Within MACE-MPA-0 (machine-learned potential), ZrHfSr₂O₆ [I4/m, #87] is found to have a cell volume per atom of 14.2 Å3/atom.